First-principles data

PBE predicts that Al6CoRh3Ru2 in Pmmm, #47 has a longest distance from Rh to its first shell of neighbours of 3.000 Å. PBE gives RhPtO4 in Pmmm a longest distance from Rh to its first shell of neighbours of 2.012 Å. PBEsol predicts that IrO4Rh in Pmn2_1, #31 (+2.25% [100] uniaxial strain) has a longest distance from Rh to its first shell of neighbours of 1.999 Å and a mean transverse strain of -0.741 %. PBE predicts that CaZrRh2In10 in Pmmm (-2.4% uniaxial strain along [001]) has a longest distance from Rh to its first shell of neighbours of 2.789 Å and a mean transverse strain of 0.705 %. LDA predicts that Co3Rh in P2_1/m, #11 (under biaxial strain of -3% in the (100) plane) has a longest distance from Rh to its first shell of neighbours of 2.648 Å and a strain normal to the (100) plane of 3.020 %. r2SCAN predicts that Bi2Rh in P2_1/c, #14 (under biaxial strain of +1.5% in the (001) plane) has a longest distance from Rh to its first shell of neighbours of 2.802 Å and a strain normal to the (001) plane of -1.158 %. PBE predicts that CoFe2Rh in Cmcm, #63 (under biaxial strain of +3% in the (001) plane) has a longest distance from Rh to its first shell of neighbours of 3.020 Å and a strain normal to the (001) plane of -2.462 %. PBE predicts that Co2RhRu in C2/m, #12 (under biaxial strain of +1% in the (100) plane) has a longest distance from Rh to its first shell of neighbours of 2.657 Å and a strain normal to the (100) plane of -0.476 %. PBE predicts that RuRh in P2/m (+2.25% biaxial strain in the (010) plane) has a longest distance from Rh to its first shell of neighbours of 2.828 Å and a strain normal to the (010) plane of -1.310 %. PBE predicts that LiAg3Rh2O6 in C2/m (+1.5% uniaxial strain along [001]) has a longest distance from Rh to its first shell of neighbours of 2.008 Å and a mean transverse strain of -0.596 %. PBEsol predicts that Co11Rh in Pmm2, #25 (under biaxial strain of +1.5% in the (100) plane) has a longest distance from Rh to its first shell of neighbours of 2.550 Å and a strain normal to the (100) plane of -1.131 %.